Computed values

* Al2EuSe4 (#66): r2SCAN+rVV10 volume per atom 26 Å³ per atom
* FePbSbBr7 (#2): r2SCAN+rVV10 volume per atom 32 Å³ per atom
* 1T-VS2: r2SCAN volume per atom 18 Å³ per atom
* CrFe2O4 (#74): r2SCAN+U volume per atom 11 Å³ per atom
* NiMn2K3P3 (#129): r2SCAN volume per atom 22 Å³ per atom
* Pt3CaP (#129): r2SCAN+rVV10 volume per atom 17 Å³ per atom
* AgMnP2O8 (#12): r2SCAN+U volume per atom 12 Å³ per atom
* ThClF3 (#166): HSE06 volume per atom 18 Å³ per atom